When TaV₅C₃ (space group R3) (in the TaNb₅C₃ lattice) is calculated with WC, the average DOS within approximately ±0.2 eV of the Fermi level is 0.952 states/eV per atom.
We ran PBEsol on W₂Mo₂Ru₃Pt (space group Cmm2) and found that its atomic volume is 15 Å3/atom.
We ran PBEsol on Zr2PdZn3In2 (space group P-4m2) and found that its bulk modulus B0 is 113 GPa.
When Zr₃ZnC (space group Pm3̄m) is calculated with HSE03, the minimum optical phonon frequency ω_min at the Γ point (imaginary modes negative) is 123.4 cm-1.